PN2F5 (Immm)
functional: G0W0+BSE
exciton binding energy (lowest direct state): 6.130 eV
EX (lowest bright state): 10.38 eV
n_BSE(589 nm): 1.313

LiNbO3-type LiTaO3, under uniaxial strain of +1% in the [1-100] direction
functional: HSE06+BSE
exciton binding energy (lowest direct state): 0.530 eV
n_BSE(589 nm): 2.294
expt.: unstrained LiTaO3 (trigonal, R3c): refractive index 2.176 (at 633 nm)

LiScTi2O6 (#146)
functional: HSE06+BSE
exciton binding energy (lowest direct state): 0.656 eV
EX (lowest bright state): 4.449 eV
n_BSE(589 nm): 2.398

C2H6Cl2SO (#4), at a pressure of 6 GPa
functional: HSE06+BSE
exciton binding energy (lowest direct state): 1.748 eV
EX (lowest bright state): 2.955 eV

H5NCl2 (#44), sheared by +5.4% between the [010] and [001] axes
functional: HSE06+BSE
exciton binding energy (lowest direct state): 1.193 eV
EX (lowest bright state): 5.680 eV
n_BSE(589 nm): 1.685

BS (#164)
functional: HSE06+BSE
exciton binding energy (lowest direct state): 0.321 eV
EX (lowest bright state): 3.828 eV
strong optical absorption onset E_onset at 10 μm⁻¹: 3.687 eV
reflectivity at 589 nm: 20.49 %
real part of the complex refractive index at 589 nm: 2.654

tetragonal YNbO4 (I41/a), +2% biaxial strain in the (001) plane
functional: HSE06+BSE
exciton binding energy (lowest direct state): 0.921 eV
EX (lowest bright state): 4.792 eV
strong optical absorption onset E_onset at 10 μm⁻¹: 4.982 eV
reflectivity at 589 nm: 14.04 %
real part of the complex refractive index at 589 nm: 2.199

CSe2 (#136)
functional: HSE06+BSE
exciton binding energy (lowest direct state): 2.207 eV
EX (lowest bright state): 2.604 eV

Li3AsO4 (#218), +1.5% (001) biaxial strain
functional: HSE06+BSE
exciton binding energy (lowest direct state): 1.053 eV
reflectivity at 589 nm: 7.860 %
real part of the complex refractive index at 589 nm: 1.779

C2H12B2N2 (#14)
functional: G0W0+BSE
exciton binding energy (lowest direct state): 1.331 eV
EX (lowest bright state): 8.102 eV
n_BSE(589 nm): 1.641

Pb2CaB6O12 (#148), -2.25% (0001) biaxial strain, out-of-plane dimension fixed
functional: HSE06+BSE
exciton binding energy (lowest direct state): 0.807 eV
n_BSE(589 nm): 2.006

scheelite-type CaMoO4
functional: G0W0+BSE
exciton binding energy (lowest direct state): 1.440 eV
EX (lowest bright state): 4.496 eV
n_BSE(589 nm): 2.028
expt.: refractive index 1.974 (powellite, tetragonal, at 589 nm)